Crystal, System, Functional, Remark, Sole stable charge state within the Si₀.₇₅Ge₀.₂₅ band gap [e]
Si dangling bond (backed by two Ge and one Si) with added OH near the interface of HfO2/SiO2 on Si0.75Ge0.25(001) strained to Si, "0.6 Å deep in Si₀.₇₅Ge₀.₂₅ from interface 4, the bottom (001) face of Si₀.₇₅Ge₀.₂₅ in contact with SiO₂", DFT-r2SCAN, one site in one model; shallow levels aren't counted; a lower structure may be missing, 0.00